| Formula | Space group | Functional | Magnetic moment per atom [μ_B/atom] | measured |
|---|---|---|---|---|
| CuAu-type CuGaSe2 | - | r²SCAN+rVV10 | 0.00 | - |
| MgAuZn2 | Fm-3m | r²SCAN | 0.00 | - |
| Al2S3 | Cc | r²SCAN | 0.00 | - |
| InGa3N4 | P-43m | r²SCANh | 0.00 | - |
| FeIn(BO3)2 | R-3 | r²SCAN+U | 0.00 | - |
| CaAg2SiSe4 | I222 | HSE | 0.00 | - |
| cubic antiperovskite Ni3ZnN | - | r²SCAN | 0.00 | - |
| Fe4Ni15As | C2/m | r²SCAN | 1.14 | - |
| ZrCu6Si2 | P-3m1 | r²SCAN | 0.00 | - |
| beta-SnS | Cmcm | r²SCAN+rVV10 | 0.00 | - |
| Ca8ZrTi15O40 | Cm | r²SCANh | 0.00 | - |
| cubic antiperovskite Mn3InN | - | r²SCAN | 0.70 | saturation moment per atom 0.618 μB (perovskite, ferromagnetic, per Mn atom) |